Calculated properties

[rev-vdW-DF2] H2AlBr5 (space group P1, #1) (remark: doubtful: it includes the strain energy of another functional's geometry): formation energy from the elements = -0.85 eV/atom
[HSE] Sr2ThAg2S5 (space group C2/m, #12): formation energy from the elements = -1.64 eV/atom
[DFT-LDA] InAlB2P4 (space group Pmm2): formation energy from the elements = -0.11 eV/atom
[HSE] Au6Pd (space group P4/mmm, #123): formation energy from the elements = 0.00 eV/atom
[r²SCAN] CdGa4Sb4S (space group R3m, #160): formation energy from the elements = -0.34 eV/atom
[DFT-LDA] Ti3NbCu2 (space group P4/mmm, #123) (remark: doubtful: it includes the strain energy of another functional's geometry): formation energy from the elements = 0.00 eV/atom
[GGA-PBEsol] Ba2SrNSb (space group P4/mmm, #123): formation energy from the elements = -0.90 eV/atom
[optB88-vdW] Sc4Al3 (space group P6/mmm, #191): formation energy from the elements = -0.34 eV/atom
[optPBE-vdW] SrZn3Al (space group I4mm, #107): formation energy from the elements = -0.28 eV/atom
[GGA-PBEsol] MgCd3Te4 (space group Amm2, #38): formation energy from the elements = -0.49 eV/atom
[vdW-DF3-opt2] AgTlTe (space group P4/nmm, #129) (remark: doubtful: it includes the strain energy of another functional's geometry): formation energy from the elements = -0.16 eV/atom [observed: AgTlTe (Pnma): formation enthalpy = -62.8 kJ/mol (298 K, EMF)]
[r²SCAN] Li2BiSbSe4 (space group P2/m): formation energy from the elements = -0.76 eV/atom
[GGA-PBEsol] MgZn3S2Te2 (space group R3m, #160): formation energy from the elements = -0.61 eV/atom
[GGA-PBEsol] SrRuZn (space group P-6m2): formation energy from the elements = 0.29 eV/atom
[DFT-LDA] HgInSbSe (space group R3m): formation energy from the elements = -0.17 eV/atom
[GGA-PBEsol] NbZr3Ga2 (space group Fmm2, #42): formation energy from the elements = -0.46 eV/atom
[r²SCAN+D3(BJ)] KNa2SbO4 (space group I-42m, #121): formation energy from the elements = -1.79 eV/atom
[r²SCAN+rVV10] Cu2InGaTe2Se2 (space group Fmm2, #42): formation energy from the elements = -0.41 eV/atom
[SevenNet-l3i5 (machine-learned potential)] PbSn5Se6 (space group C2/m, #12): formation energy from the elements = -0.45 eV/atom
[SOGGA] IrPdCuGa (space group F-43m, #216): formation energy from the elements = -0.33 eV/atom
[GGA-PBEsol] RaAuTeF (space group P4/nmm, #129): formation energy from the elements = -1.83 eV/atom
[GGA-PBEsol] HfTi3 (space group Cmcm, #63): formation energy from the elements = 0.03 eV/atom
[PET-OMAD-S (machine-learned potential)] ZnInGa3 (space group Cm): formation energy from the elements = 0.02 eV/atom
[r²SCAN] BeCdGeS3O (space group P1): formation energy from the elements = -1.03 eV/atom
[GGA-PBEsol] YTiRuAg (space group P4mm): formation energy from the elements = -0.32 eV/atom
[HSE] HgP2 (space group P-3m1, #164) (remark: doubtful: it includes the strain energy of another functional's geometry): formation energy from the elements = 0.03 eV/atom
[LAK] In2GaAlP4 (space group Pm, #6): formation energy from the elements = -0.53 eV/atom
[HSE] Ir2AsPO8 (space group Imm2, #44) (remark: doubtful: it includes the strain energy of another functional's geometry): formation energy from the elements = -1.12 eV/atom
[TM] CsYSTe (space group R3m): formation energy from the elements = -1.70 eV/atom
[PET-OMAD-S+D3(BJ) (machine-learned potential)] TiSiC2 (space group P63mc, #186): formation energy from the elements = -0.08 eV/atom
[GGA-PBEsol] Ta4AlGe (space group I422, #97): formation energy from the elements = -0.27 eV/atom
[r²SCAN] Cu2Al2Te3Se (space group C2, #5): formation energy from the elements = -0.50 eV/atom